Q: What does HSE06 give for SnBaSSe in Pmm2, no. 25 (lattice parameters set to SrSnSSe values)?
A: The computed smallest direct gap is 0.421 eV.